| Formula | Functional | Grain boundary formation energy [J/m2] |
|---|---|---|
| a Σ3(112) grain boundary in Mo | r2SCAN (on a learned potential's structure, mesh ang: 70) | 0.67 |